With HSE06, we obtain for Sc8Ni6InSn (P2/m) (remark: doubtful: the cell and its end members may not have kept one structure) an energy of mixing from Sc4Ni3In and Sc4Ni3Sn in the R-3m structure of -0.931 meV/atom.